Computed values

| compound | space group | case | method | result |
|---|---|---|---|---|
| B4As3N | P-43m | - | GFN1-xTB (tight binding) | average volume per atom 11.3 Å3/atom |
| BaSbO3 | R-3 | -2.25% biaxial strain in the (11-20) plane | BEEF-vdW | average volume per atom 15.3 Å3/atom |
| Ga5 Nb2 Pd1 | C222 | - | MACE-MPA-0 (machine-learned potential) | average volume per atom 15.8 Å3/atom |
| Ag3 Zn1 | Pmmm | on the lattice of MgAg3 | HISS | electronic DOS in a window of about ±0.2 eV centered on the Fermi energy 0.243 states/eV per atom; avg. Fermi velocity v_F 12.83 10⁵ m/s |